Calculated properties

Crystal & Symmetry & Case & Method & Remark & Net spin on all the Li atoms [electrons] & Net spin on all the Mg atoms [electrons] & Net spin on all the Na atoms [electrons] & Net spin on all the O atoms [electrons] \\
\hline
MgO & Fm-3m & Li on Mg's site next to Na on Mg's site, charge -1, spin 1/2, about Cs symmetry & DD-PBE0 on HSE06 geometries & HSE06, which gave the structure, may spread the hole too far & 0.00 & -0.01 & 0.00 & 1.01 \\